Task: estimate the PET-OMAD-S (machine-learned potential) result for tetragonal barium metatitanate (at a pressure of 2 GPa).
Answer: lowest Γ-point phonon frequency excluding acoustic modes (imaginary reported as negative) -107.9 cm⁻¹

Q: What does DFT-PBEsol give for willemite-II trisilicon tetranitride (I4̄3d) (at a pressure of 4 GPa)?
A: The lowest Γ-point phonon frequency excluding acoustic modes (imaginary reported as negative) is 271.4 cm⁻¹ and the average electronic part of the relative permittivity is 4.710.
Measurements on Si3N4 (amorphous) at ambient pressure find an electronic permittivity of 3.8.

Task: estimate the MACE-MPA-0 (machine-learned potential) result for Si₆TaTi₂ (C222).
Answer: lowest Γ-point phonon frequency excluding acoustic modes (imaginary reported as negative) 135.5 cm⁻¹

Q: What does optB88-vdW give for CdI2-type magnesium diiodide (P3̄m1) (-1.6% equibiaxial strain in (0001))?
A: The lowest Γ-point phonon frequency excluding acoustic modes (imaginary reported as negative) is 65.46 cm⁻¹.